Simulation summary

- trigonal ordered OsSe1.5Te0.5 (P3m1, #156): PBE+D3(BJ) mean atomic volume 21.2 A^3/atom
- WMoN2F2 (P-6m2): PBE+D3(BJ) mean atomic volume 12.1 A^3/atom
- orthorhombic Pb3Cl5Br (Cmc2_1, #36), at 4.5 GPa: MACE-MPA-0 (machine-learned potential) mean atomic volume 26.9 A^3/atom
- orthorhombic Ru2LaKO6 (Imm2, #44): PBEsol mean atomic volume 11.9 A^3/atom